First-principles data

When Co at the Σ7 (321)[-111] symmetric tilt grain boundary in fcc Cu (substituting for Cu, 1.05 solute atoms per nm²) is calculated with DFT (LDA) (remark: the solute's site lies off the boundary plane), the magnetic moment of the Co impurity is 1.13 μB.